Simulation summary

At the r²SCAN+rVV10 level, LaTe (lanthanum monotelluride) in P6₃/mmc shows a shear modulus of 26 GPa and a Young's modulus of 68 GPa.